Computed values

| formula | symmetry | method | formation energy [eV/atom] |
|---|---|---|---|
| Ti$_{2}$Sn | P6$_{3}$/mmc, no. 194 | r2SCAN | -0.37 |
| cristobalite-type BAsO$_{4}$ | - | r2SCAN | -1.80 |